Relaxed structures from a DFT study of the reaction O-H* + O-Ti(OiPr)3* → (O)2Ti(OiPr)2* + iPrOH (later ligand exchange; following O-H* + Ti(OiPr)4 → O-Ti(OiPr)3* + iPrOH; the grafted Ti is bonded to two O and one OH of the surface) on hydroxylated monoclinic HfO2(001), with 7.6 bridging OH per nm²

They can include metastable forms, forms that only their symmetry keeps from distorting, and reference structures, such as a clean host or a free molecule. Many lattices were held, and may come from another functional. Learned potentials proposed many of the starting structures, and made any amorphous part.

A slab (6 C, 28 H, 32 Hf, 74 O and 1 Ti atoms), relaxed in r2SCAN+rVV10 with the first 36 atoms held:
141
Lattice="10.179 0 0 0 10.3684 0 0 0 30" pbc="T T F"
H 3.292 1.962 6
H 8.381 1.962 6.001
H 3.289 7.146 6
H 8.379 7.145 6
O 3.831 1.323 6.473
O 8.92 1.324 6.473
O 3.829 6.508 6.472
O 8.919 6.507 6.472
H 0.565 0.193 6.641
H 5.654 0.192 6.641
H 0.564 5.377 6.64
H 5.653 5.374 6.643
O 4.339 3.886 6.775
O 9.429 3.885 6.775
O 4.34 9.07 6.774
O 9.429 9.07 6.774
O 1.188 0.791 7.1
O 6.277 0.791 7.099
O 1.187 5.975 7.099
O 6.276 5.973 7.1
Hf 2.993 4.966 7.691
Hf 8.083 4.966 7.691
Hf 2.994 10.15 7.691
Hf 8.083 10.15 7.691
Hf 5.069 2.406 7.925
Hf 10.158 2.406 7.924
Hf 5.069 7.59 7.924
Hf 10.158 7.59 7.924
O 1.733 3.438 8.218
O 6.823 3.437 8.218
O 1.733 8.621 8.218
O 6.823 8.621 8.218
O 3.591 1.225 9.029
O 8.681 1.225 9.029
O 3.592 6.409 9.028
O 8.681 6.409 9.028
O 4.034 3.886 9.303
O 9.121 3.885 9.304
O 4.031 9.071 9.312
O 9.127 9.075 9.305
O 0.811 1.65 9.84
O 5.904 1.639 9.824
O 0.809 6.836 9.832
O 5.907 6.824 9.819
Hf 2.468 2.772 10.197
Hf 7.551 2.768 10.193
Hf 2.458 7.963 10.205
Hf 7.554 7.956 10.189
Hf 4.692 5.407 10.646
Hf 9.788 5.396 10.642
Hf 4.691 0.219 10.653
Hf 9.798 0.213 10.662
O 1.302 4.262 10.928
O 6.376 4.252 10.939
O 6.38 9.442 10.937
O 1.31 9.458 10.951
O 3.122 1.326 11.61
O 8.218 1.327 11.607
O 3.123 6.515 11.595
O 8.219 6.507 11.581
O 8.707 9.016 11.847
O 3.621 3.833 11.859
O 8.7 3.837 11.858
O 3.625 9.035 11.888
O 5.462 0.922 12.506
O 0.357 6.067 12.515
O 5.454 6.11 12.498
O 0.343 0.88 12.565
Hf 2.058 4.944 12.797
Hf 7.137 4.964 12.789
Hf 7.139 10.132 12.792
Hf 2.074 10.138 12.856
Hf 9.39 7.575 13.239
Hf 4.26 2.376 13.273
Hf 9.353 2.399 13.266
Hf 4.279 7.59 13.281
O 0.839 3.501 13.597
O 5.916 3.538 13.64
O 0.894 8.657 13.588
O 5.958 8.701 13.618
O 7.816 6.464 14.136
O 2.703 1.296 14.2
O 7.754 1.271 14.203
O 2.698 6.465 14.156
O 3.15 3.944 14.404
O 8.232 3.957 14.405
O 8.306 9.117 14.382
O 3.186 9.144 14.492
O 5.015 1.722 15.225
O 5.025 6.863 15.188
O 10.084 6.946 15.242
O 9.999 1.817 15.27
Hf 1.633 2.762 15.513
Hf 6.724 2.81 15.481
Hf 1.681 7.947 15.522
Hf 6.765 7.942 15.501
Hf 8.85 0.16 15.728
Hf 3.736 5.388 15.752
Hf 8.831 5.415 15.76
Hf 3.736 0.239 15.97
O 0.463 9.625 16.212
O 0.475 4.419 16.325
O 5.561 4.392 16.338
O 5.45 9.344 16.349
H 1.085 10.313 16.589
O 2.173 1.24 16.693
H 1.106 5.049 16.738
H 6.194 5.045 16.722
O 7.447 6.449 16.682
O 2.399 6.456 16.699
O 7.444 1.296 16.814
O 2.934 3.798 16.94
O 8.009 3.817 16.936
O 7.848 9.163 16.903
O 2.785 9.006 17.054
H 3.541 3.187 17.367
H 8.592 3.193 17.377
H 3.339 8.346 17.482
Ti 6.474 10.266 17.643
O 4.722 0.812 17.856
H 3.228 1.922 18.696
H 5.424 3.158 18.868
H 6.768 7.204 18.9
C 4.141 1.416 19.033
H 9.012 8.345 19.07
O 6.83 9.885 19.357
H 3.031 10.012 19.537
C 5.115 2.423 19.619
C 6.504 7.558 19.902
C 3.719 0.343 20.02
H 6.008 1.915 19.996
H 5.424 7.727 19.959
C 8.765 8.665 20.086
C 7.262 8.837 20.219
H 9.282 9.605 20.294
H 4.59 10.168 20.393
H 4.649 2.959 20.45
H 6.763 6.772 20.617
H 9.123 7.909 20.791
H 3.205 0.802 20.869
H 7.016 9.167 21.239

A slab (6 C, 28 H, 32 Hf, 74 O and 1 Ti atoms), relaxed in r2SCAN+rVV10 with the first 36 atoms held:
141
Lattice="10.179 0 0 0 10.3684 0 0 0 30" pbc="T T F"
H 3.292 1.962 6
H 8.381 1.962 6.001
H 3.289 7.146 6
H 8.379 7.145 6
O 3.831 1.323 6.473
O 8.92 1.323 6.473
O 3.829 6.508 6.472
O 8.919 6.507 6.472
H 0.565 0.193 6.641
H 5.654 0.192 6.641
H 0.564 5.377 6.64
H 5.653 5.374 6.643
O 4.339 3.886 6.775
O 9.429 3.885 6.775
O 4.34 9.069 6.774
O 9.429 9.069 6.774
O 1.188 0.791 7.1
O 6.277 0.791 7.099
O 1.187 5.975 7.099
O 6.276 5.973 7.1
Hf 2.993 4.966 7.691
Hf 8.083 4.966 7.691
Hf 2.994 10.15 7.691
Hf 8.083 10.15 7.691
Hf 5.069 2.405 7.925
Hf 10.159 2.406 7.925
Hf 5.069 7.59 7.924
Hf 10.158 7.59 7.924
O 1.733 3.438 8.218
O 6.823 3.437 8.218
O 1.733 8.621 8.218
O 6.823 8.621 8.218
O 3.591 1.225 9.029
O 8.681 1.225 9.029
O 3.591 6.409 9.028
O 8.681 6.409 9.028
O 4.033 3.887 9.306
O 9.122 3.883 9.301
O 4.032 9.071 9.312
O 9.125 9.073 9.31
O 0.811 1.646 9.838
O 5.903 1.641 9.826
O 0.813 6.833 9.82
O 5.905 6.828 9.826
Hf 2.467 2.77 10.197
Hf 7.554 2.767 10.192
Hf 2.456 7.965 10.199
Hf 7.552 7.958 10.196
Hf 4.69 5.407 10.647
Hf 9.791 5.398 10.638
Hf 4.699 0.218 10.655
Hf 9.795 0.212 10.662
O 1.302 4.258 10.927
O 6.376 4.254 10.935
O 6.388 9.448 10.941
O 1.307 9.457 10.95
O 3.127 1.327 11.613
O 8.219 1.327 11.604
O 3.126 6.522 11.586
O 8.218 6.505 11.587
O 3.621 3.833 11.868
O 8.701 3.838 11.851
O 3.622 9.036 11.885
O 8.707 9.021 11.867
O 5.461 0.911 12.515
O 0.372 6.085 12.485
O 5.44 6.096 12.515
O 0.354 0.894 12.555
Hf 2.061 4.946 12.803
Hf 7.128 4.953 12.784
Hf 7.147 10.136 12.813
Hf 2.073 10.14 12.851
Hf 9.394 7.559 13.246
Hf 4.258 2.371 13.276
Hf 9.364 2.405 13.257
Hf 4.256 7.592 13.269
O 0.832 3.535 13.615
O 5.933 3.505 13.63
O 0.876 8.673 13.584
O 5.958 8.68 13.602
O 2.72 6.445 14.14
O 7.788 6.455 14.143
O 2.698 1.292 14.206
O 7.793 1.277 14.198
O 3.163 3.931 14.427
O 8.238 3.951 14.398
O 8.282 9.113 14.429
O 3.174 9.147 14.487
O 5.036 1.694 15.225
O 5.025 6.893 15.219
O 10.107 6.858 15.172
O 10.044 1.811 15.254
Hf 1.65 2.801 15.54
Hf 6.75 2.756 15.456
Hf 6.759 7.901 15.455
Hf 1.621 8.032 15.556
Hf 9.014 0.134 15.746
Hf 3.71 5.426 15.757
Hf 8.842 5.388 15.753
Hf 3.689 0.267 15.957
O 0.378 9.449 16.225
O 5.56 4.366 16.29
O 5.556 9.415 16.33
O 0.458 4.416 16.385
O 2.289 1.374 16.726
O 2.373 6.5 16.696
O 7.533 6.499 16.711
O 7.498 1.202 16.829
H 6.175 4.955 16.768
H 1.091 5.071 16.763
O 7.987 3.777 16.93
O 2.935 3.894 16.99
O 7.934 9.068 17.02
O 2.875 9.036 17.069
H 3.577 3.24 17.284
H 8.571 3.175 17.399
H 3.436 8.325 17.397
H 8.426 8.433 17.552
Ti 6.384 10.324 17.678
O 4.751 0.893 17.901
H 5.931 7.21 18.567
H 3.255 2.034 18.681
H 5.472 3.194 18.966
C 4.129 1.498 19.062
O 6.688 9.716 19.348
H 8.264 7.41 19.352
H 4.599 8.049 19.422
C 5.575 7.57 19.54
H 2.97 10.108 19.475
C 5.114 2.462 19.697
C 3.624 0.431 20.012
H 5.976 1.92 20.102
C 6.589 8.536 20.135
H 5.449 6.698 20.189
C 7.959 7.895 20.285
H 4.635 3.002 20.518
H 4.454 10.25 20.461
H 8.707 8.639 20.568
H 3.049 0.902 20.814
H 7.929 7.12 21.055
H 6.239 8.863 21.126
